First-principles data

We ran LDA (VWN) on Zn$_{2}$Sc$_{3}$InO$_{8}$ (space group R$\bar{3}$m) and found that its computed band-gap energy is 2.87 eV. We ran HSE06 hybrid DFT on bismuth diselenide (space group Ibam) and found that its computed band-gap energy is 0.00 eV. We ran DD-r²SCANH on LiAgIn$_{2}$S$_{4}$ (space group I$\bar{4}$) and found that its computed band-gap energy is 2.89 eV. When Ru2Al (space group P-3m1) is calculated with HSE06 hybrid DFT (remark: not the ground state), the computed band-gap energy is 0.00 eV.